Computed values

formula  space group  method  largest absolute integrated magnetization in any Mn atomic sphere [μ_B]
Mn2WO5  C2/c, No. 15  HSE06  4.09